In5AsP2SO2 in Pmm2, no. 25 by PBE0-1/3 (remark: doubtful: it includes the strain energy of another functional's geometry) -> mixing energy relative to In5As3SO2 and In5P3SO2 in the Pmm2 structure 1.424 meV atom⁻¹
In5As2PSO2 in Pmm2 by MACE-MPA-0+D3(BJ) (machine-learned potential) (remark: doubtful: the cell and its end members may not have kept one structure) -> mixing energy relative to In5As3SO2 and In5P3SO2 in the Pmm2 structure -5.341 meV atom⁻¹